Calculated properties

| Crystal | Space group | Case | Method | Remark | Result |
|---|---|---|---|---|---|
| the gas-phase dissociative ionization e⁻ + WCl2(OH) → WCl2⁺ + OH + 2 e⁻ | - | - | PBE0-D3(BJ)//ωB97X-D3(BJ) | not checked against measurements | thermodynamic threshold energy at 0 K 12.77 eV |
| the aqueous equilibrium [Sn(NH3)3(H2O)2]²⁺ + NH3 ⇌ [Sn(NH3)4]²⁺ + 2 H2O | - | - | LC-ωPBE-D3(BJ)/SMD//B3LYP-D4 with no outer waters | the same calculation in ωB97M-V/SMD missed its lab check; the method's mean absolute error on like measurements is 8.8 log units | decadic logarithm of the complexation constant at 25 °C 3.6 |
| 4H-SiC:Ga (P63mc, [Ga] = 1.0×10²¹ cm⁻³, 2.08% of Si sites) | - | periodic array of neutral dopants, site beside 4 C (hexagonal), at the undoped r2SCAN lattice, site symmetry 3m, no spin-orbit coupling | r²SCAN | not checked against measurements; another form is close in energy, and other methods may prefer it | depth of the Fermi level below the VBM 0.140 eV; E_C − E_F 2.735 eV |
| La-substituted wurtzite AlN (4.17% cation-site substitution) | - | stress-free, one quasi-random Al46La2N48 cell | HSE06 | the same calculation in r2SCAN+rVV10 missed its lab check | squared thickness-mode coupling factor k_t² 7.0 % |
| aqueous cleavage of the Zn-O bond of Zn(OH)(H2O)2-OZn(OH)(H2O)2 (a cluster model of an oxide of In, Ga, Zn or Sn, such as IGZO or ITO) by two HF | - | 3 further explicit waters, etchant at 1 mol/L, its parts already together, a path on which the metal first binds the new group | PBE0-D3(BJ)/SMD//B3LYP-D4 | this method missed its lab check; includes the metal's uptake of water; the metal may hold too few waters; forms with a further bridge, which can be much lower, were left out | free energy of the pre-reaction complex with respect to the isolated reactants at 25 °C -66.2 kJ mol⁻¹; free energy of the Zn–F bond-forming transition state TS1 relative to the isolated reactants at 25 °C -47.1 kJ mol⁻¹; Gibbs free energy of the first intermediate (bond intact, new non-water ligand on the metal) relative to the separated reactants at 25 °C -70.8 kJ mol⁻¹; G(TS2) − G(separated reactants) for H transfer at 25 °C -46.7 kJ mol⁻¹; G(INT2) − G(separated reactants) at 25 °C (bond intact, new non-aqua ligand on the metal) -48.6 kJ mol⁻¹; G_rel of the 3rd TS (Zn-O bond-breaking step, T = 25 °C, zero at isolated reactants) -32.7 kJ mol⁻¹ |
| amorphous Ga2O3 | - | Ga atom (neighbours O at 1.88, 1.90, 1.92 and 2.29 Å; nearest metal Ga at 2.63 Å; 2.8 Å from the defect) with the most spin in its sphere at an O vacancy holding one H (charge 0; as H on metal; the missing O was bonded to 3 Ga; nearest metals Ga at 1.7 Å, Ga at 1.9 Å, Ga at 2.1 Å, Ga at 2.8 Å and Ga at 3.1 Å) | HSE06 on r2SCAN geometries | a learned potential made the glass; this form is never the stable one in HSE06 | site-projected s spin magnetisation (PAW sphere) 0.127 electrons; on-site p spin magnetisation within the PAW radius 0.080 electrons; spin-up minus spin-down d occupation in the atom's PAW sphere 0.014 electrons |
| 2×1-reconstructed Si(001), otherwise H-terminated | - | reaction SiCl2(g) → SiCl2* (addition to dangling bonds; the Si atom bridges the two sites) at the two atoms of one dimer (bare Si and bare Si), 2.36 nm² cell | RPBE//r2SCAN+rVV10 | r2SCAN+rVV10 missed its lab check on barriers; a lower path may exist | activation energy from the adsorbed state 0.73 eV; ΔE‡ measured from the infinitely separated reactants -0.57 eV; activation energy of the reverse reaction 1.28 eV |
| α-aluminium oxide | R-3c | H-Si pair (H_{i}–Si_{Al}), in its lowest form at each charge | HSE06 | the pair may not be bound; not checked against measurements | formation energy relative to the unstrained crystal at -1.5% hydrostatic volume strain, charge +2, Fermi energy at the valence band edge 34 meV; formation energy relative to the unstrained crystal at +1.5% hydrostatic volume strain, charge +2, Fermi energy at the valence band edge -34 meV; change in defect formation energy at -2% biaxial strain in the (001) plane for charge state +2, with the Fermi level at the VBM 140 meV; change in defect formation energy at +2% biaxial strain in the (001) plane for charge state +2, with the Fermi level at the VBM 274 meV; change in defect formation energy at -1% strain under uniaxial stress along [100] for charge state +2, most favorable orientation, Fermi level at the VBM 8 meV; change in defect formation energy at +1% strain under uniaxial stress along [100] for charge state +2, most favorable orientation, Fermi level at the VBM 19 meV |
| otherwise adsorbate-free GaAs(110) surface | - | reaction AsH2* → AsH* + H* (decomposition of an adsorbed fragment; the group's H moves to a surface As atom that is three or more bonds from its site, and its As atom bonds to a surface As atom that is three or more bonds from its site) at two bonded surface atoms (Ga-AsH2 and As-H), 1.35 nm² cell | transition-state theory on r2SCAN+rVV10 | this method missed its lab check on barriers; a lower path may exist | log10[k(400 °C)/s⁻¹] 0.3; log10[k(550 °C)/s⁻¹] 2.6; log10[k(700 °C)/s⁻¹] 4.1 |
| gas-phase reaction Ti(NMe2)3(OMe) → TiH(NMe2)3 + HCHO | - | - | ωB97M(2)//PBE0-D3(BJ) | not checked against measurements; the saddle lies below the separated products | one-step activation enthalpy at 298 K 242.3 kJ mol⁻¹ |
| the gas-phase dissociative ionization e⁻ + SiMe → Si⁺ + CH3 + 2 e⁻ | - | - | B2GP-PLYP-D3(BJ)//ωB97X-D3(BJ) | not checked against measurements | thermodynamic threshold energy at 0 K 10.89 eV |
| SiO2 on Si(001) (model 2) | - | Si atom (bonded to 1 O at 1.69 Å and 3 Si at 2.36 to 2.42 Å; 2.8 Å from the defect's centre; 2.6 Å into the Si from the interface) at a regular Si-Si bond with added Cl (charge -1; 1.1 Å into the Si from the interface) in a stack | HSE06 | one small model of the interface; the passivant doesn't stay bonded at the defect | Si IAO charge (ground state) 0.48 e |
| bcc Mo Σ5 (001) twist grain boundary containing S | - | one solute atom per 0.99 nm² | PBEsol | the same calculation in r2SCAN missed its lab check | E_seg at the most favorable segregation site, relative to a substitutional site in bulk Mo (negative if bound) -2.34 eV |
| N dangling bond (backed by two Si) near the interface of Si3N4 on the polar faces of Al0.25Ga0.75N | - | 3.3 Å into the amorphous Si3N4 from interface 2, the N face, (000-1), of Al0.25Ga0.75N against Si3N4, total charge 0, reaction: N• + H2 → N-H + H | RPBE | one path at one site in one model; the released atom ends up bonded, not free; the reactants have a lower arrangement; not checked against measurements | reaction energy, ΔE -0.97 eV |
| Σ13 (001) twist grain boundary in fcc Rh | - | - | r²SCAN | not checked against measurements | ideal work of separation referenced to relaxed pristine surfaces 4.13 J/m2; bulk cleavage energy on the grain boundary planes 5.32 J/m2 |
| gas-phase dissociative electron attachment e⁻ + GeH3(OiPr) → GeH2(OiPr)⁻ + H | - | - | PBE0-D3(BJ)//ωB97X-D3(BJ) | not checked against measurements | thermodynamic threshold energy at 0 K 1.58 eV |
| gaseous SiMe3(NEt2) | - | name: (diethylamino)trimethylsilane | ωB97M-V//ωB97X-D3(BJ) | - | N 2p contribution to the hole orbital after ionisation without geometry relaxation 69 %; C 2p contribution to the hole orbital after ionisation without geometry relaxation 18 %; H 1s contribution to the hole orbital after ionisation without geometry relaxation 8 %; rms radius of the orbital vacated by ionization without geometry relaxation 1.7 Å |
| t-phase ZrO2 (space group P42/nmc) with 3.12 cation% C | - | stress-free, one quasi-random Zr31CO64 cell | r2SCAN+rVV10 | not checked against measurements; the cell is held, and may deform if free | average high-frequency dielectric constant ε_∞ 5.03 |
| amorphous WO3 with 4.1 OH per nm² (a model of tungsten's native oxide) | - | reaction C2H5O* → C2H4O + H* at a full inhibitor layer of ethanol (bound by EtOH + OH* → C2H5O* + H2O; 3.4 per nm²), 1.46 nm² cell | r2SCAN+rVV10 | may be too low, as electrons probably enter the slab's coarsely sampled conduction band; one patch of a glass that a learned potential made | Bader charge of the reacting W atom at the transition state 3.11 e; Bader charge of the reacting C atom at the transition state 0.47 e; Bader charge of the reacting H atom at the transition state 0.44 e |
| NH3(a) + F(a) → NH2(a) + HF(a) on an ε-TaN(10-11) slab terminated by N atoms | - | - | harmonic transition-state theory on RPBE//rev-vdW-DF2 | the saddle has no imaginary mode on a rigid slab; a reactant or product has no intact minimum | log₁₀(k_1/s⁻¹), forward step, per site with θ = 1 for each adsorbed reactant, T = 200 °C -9.7; log₁₀(k_1/s⁻¹), forward step, per site with θ = 1 for each adsorbed reactant, T = 300 °C -5.9; log₁₀(k_1/s⁻¹), forward step, per site with θ = 1 for each adsorbed reactant, T = 400 °C -3.2 |
| SiH4* → SiH3* + H* on Ru(0001) already carrying 7.9 × 10¹⁴ O adatoms/cm² | - | 1.02 nm² cell | rev-vdW-DF2 | this method missed its lab check on clean surfaces' barriers | E_a,rev (from separately adsorbed products) 0.08 eV; apparent activation barrier, referenced to the gas-phase reactant -1.84 eV |
| the reaction Ta(N(CH3)2)5* → Ta(CH3NCH2)(N(CH3)2)4* + H* on Al-terminated Al3Ta(110) | - | - | harmonic transition-state theory on RPBE//rev-vdW-DF2 | the barrier may be too low, as DFT didn't follow the whole path | log₁₀(k_−1/s⁻¹), reverse step, per site with θ = 1 for each reacting adsorbate, T = 300 °C 10.2; log10 of the reactive sticking coefficient at 300 °C -19.2 |
| a-SiO2 with an OH site density of 4.1 sites/nm² | - | reaction OH* + BuNH2 → C4H10N* + H2O (BuNH2 = butylamine), 1.45 nm² cell, gas at 10 Pa | transition-state theory on optB88-vdW//r2SCAN+rVV10 | r2SCAN+rVV10 missed its lab check on sticking probabilities; a lower path may exist; one patch of a glass that a learned potential made; the slab has a lower form | Arrhenius activation energy E_a with the adsorbed state as initial state, T = 250 °C 1.73 eV; log10(k/s⁻¹) from the adsorbed state at 250 °C -4.2; log10(k_−1/s⁻¹) for the reverse step at 250 °C 9.2; log10 of the reaction probability at 250 °C -8.6 |
| isolated Ni atom on a suspended pristine 1H-WS2 monolayer | - | where it lands, in a periodic sheet of 81 atoms | HSE06+rVV10 on r2SCAN+rVV10 geometries | - | highest occupied level relative to vacuum on the atom side -5.93 eV; E_LUMO − E_vac (atom side) -3.70 eV |
| amorphous Al2O3 on amorphous SiO2 | - | interstitial H (charge +1; 5.1 Å into the amorphous Al2O3 from the interface; nearest its centre are H at 0.0 Å, O at 1.0 Å and O at 1.5 Å) in a stack | PBEsol on HSE06 geometries | atoms' shifts narrowly missed their lab check; one small model of the interface; includes a wider rearrangement of the stack | change in Al 2p binding energy on introducing the defect (initial-state model, single atom, higher in value of 2 kinds of site 2.6 Å from the defect centre) 1.05 eV; defect-induced initial-state O 1s CLS of a single atom at 2.6 Å from the centre of the defect 0.65 eV; defect-induced initial-state O 1s CLS of a single atom at 2.7 Å from the centre of the defect 0.65 eV; defect-induced initial-state O 1s CLS of a single atom at 2.9 Å from the centre of the defect 0.74 eV; defect-induced initial-state O 1s CLS of a single atom at 3.0 Å from the centre of the defect 0.42 eV; defect-induced ΔE_B(O 1s) (initial state, one atom 3.1 Å from the defect center, lower of 2 distinct values there) 0.35 eV |
| Si-terminated PtSi(011) surface with one Si atom at 1.9 Å depth replaced by Mg | - | axes b < a < c | rev-vdW-DF2 | - | height h of Mg above the top atoms of the bare surface -2.05 Å; off-center displacement of Mg 0.20 Å; distance between Mg and the closest Pt atom 2.59 Å; distance between Mg and the closest Si atom 2.78 Å; Bader effective charge of Mg 1.51 e; greatest distance moved by a host atom 0.26 Å |
| gas-phase reaction HfCpCl3 + Si(OCH3)(OSiH3)3 → Hf(CH3O)Cl3 + Si(OSiH3)3(cyclo[CHCHCHCHCH]) | - | second reactant: a molecular model of a methoxy group; surface modeled: silica | transition-state theory with Eckart tunneling on PW6B95-D3(BJ)//ωB97X-D3(BJ) | not checked against measurements; another of the model's groups binds in the highest saddle, which may lie too low | log10 rate constant (cm3 molecule-1 s-1, 100 °C, high-P limit) -38.7; log10 rate constant (cm3 molecule-1 s-1, 200 °C, high-P limit) -34.4; log10 rate constant (cm3 molecule-1 s-1, 300 °C, high-P limit) -31.6; log10 rate constant (cm3 molecule-1 s-1, 400 °C, high-P limit) -29.5 |
| amorphous phase of In-Ga-Zn-O with 2:2:1 cation stoichiometry | - | O atom (bonded to 2 In and 2 Ga at 1.89 to 2.39 Å), defect-free, quenched sample 2 | r2SCAN with semicore states | such values missed their lab check; a learned potential made the glass | ¹⁷O C_Q 2.80 MHz |
| near-interface regular Si-Si bond in Si4O5N2 on Si(001) | - | 1.0 Å into the Si from interface 1, total charge 0, reaction: Si-Si + NH3 → Si-NH2 + H-Si | HISS | one path at one site in one model; not checked against measurements | energy of the initial state with respect to the neutral site plus free NH3 -0.08 eV; energy at the top of the minimum-energy path relative to the unreacted neutral site and isolated NH3 2.51 eV; relative energy of the final state (zero: separated neutral site and NH3 gas molecule) 0.62 eV |
| the gas-phase reaction Y(acac)3 → Y(acac)2 + acac | - | acac: acetylacetonato | a collision-limit estimate on r2SCAN-D4//PBE0-D3(BJ) | not checked against measurements; the functionals disagree widely | log10 k_∞ (s⁻¹), upper bound, 200 °C -31.1; log10 k_∞ (s⁻¹), upper bound, 300 °C -22.0; log10 k_∞ (s⁻¹), upper bound, 400 °C -15.6 |
| clean Cu(111) | - | HfI4 adsorbed on a full inhibitor layer of ethanol (bound by EtOH → C2H5O* + ½ H2; 4.7 per nm²), less one molecule per cell,, 1.48 nm² cell, gas at 10 Pa | transition-state theory on optB88-vdW//r2SCAN+rVV10 | not checked against measurements; the inhibitors move aside, over an unknown barrier; with estimated vibrations | log10(equilibrium coverage) of the molecularly adsorbed species at 250 °C, as a fraction of sites and with reactions neglected 0.0 |
| gas-phase reaction RuHF2 → RuF + HF | - | - | transition-state theory on r2SCAN-D4//PBE0-D3(BJ) | not checked against measurements; the saddle lies below the separated products; spin-orbit coupling is treated only roughly | log10 k∞ (s⁻¹) at 200 °C -9.6; log10 k∞ (s⁻¹) at 300 °C -5.1; log10 k∞ (s⁻¹) at 400 °C -2.0 |